DFT results

HSE06 predicts that hexagonal Na$_6$MgS$_4$ (space group P6$_3$mc) has a theoretical smallest direct band-gap energy E$_g$,dir of 3.56 eV and a theoretical SOC-corrected band gap of 3.56 eV.
HSE06 predicts that cubic Sr$_2$BiNbO$_6$ (space group Pn$\bar{3}$) has a theoretical smallest direct band-gap energy E$_g$,dir of 3.20 eV, a theoretical SOC-corrected band gap of 2.63 eV and a theoretical minimum direct band gap with spin-orbit coupling of 2.63 eV.
HSE06 predicts that orthorhombic CrO$_3$ (space group Ama2) has a theoretical smallest direct band-gap energy E$_g$,dir of 3.49 eV and a theoretical SOC-corrected band gap of 3.41 eV. Experimentally, CrO3 (Ama2) has an optical gap of 2.0 eV and a band gap of 2.0 eV.
HSE06 gives Cs3ErF6 (space group C2/m) (remark: 4f levels left out) a theoretical smallest direct band-gap energy E$_g$,dir of 8.27 eV.
HSE06 gives rhombohedral Na$_3$Tl$_3$PuBr$_8$ (space group R$\bar{3}$m) a theoretical smallest direct band-gap energy E$_g$,dir of 0.47 eV.
r2SCAN+rVV10 predicts that triclinic C$_{11}$H$_{11}$CdN$_3$O$_8$ (space group P$\bar{1}$) has a theoretical smallest direct band-gap energy E$_g$,dir of 2.29 eV.
HSE06 predicts that C17H10Br2O4S (space group P-1) has a theoretical smallest direct band-gap energy E$_g$,dir of 3.74 eV and a theoretical SOC-corrected band gap of 3.74 eV.
HSE06 gives monoclinic C$_2$H$_2$N$_4$O$_3$ (space group P2$_1$/c) a theoretical smallest direct band-gap energy E$_g$,dir of 3.27 eV and a theoretical SOC-corrected band gap of 3.26 eV.
r2SCAN+U gives orthorhombic MgMnSnO$_4$ (space group Imma) a theoretical smallest direct band-gap energy E$_g$,dir of 0.74 eV and a theoretical SOC-corrected band gap of 0.74 eV.
HSE06 predicts that CsLiCrO4 (space group P21/c) has a theoretical smallest direct band-gap energy E$_g$,dir of 4.54 eV and a theoretical SOC-corrected band gap of 4.51 eV.
HSE06 predicts that InIrO4 (space group I41md) has a theoretical smallest direct band-gap energy E$_g$,dir of 1.19 eV.
HSE06 predicts that trigonal Tl$_2$MnTeO$_6$ (space group P$\bar{3}$1c) has a theoretical smallest direct band-gap energy E$_g$,dir of 2.02 eV and a theoretical SOC-corrected band gap of 1.57 eV.